With DFT-r2SCAN, we obtain for an interstitial H defect in the near-interface region of an amorphous Al2O3/bixbyite In2O3(001) stack (2.1 Å into the amorphous Al2O3 from interface 1, bonded to 1 O at charge +1, bonded to 1 Al at charge -1) (remark: one site in one model; shallow levels aren't counted) a stable charge across the gap of bixbyite In2O3 of 1 e.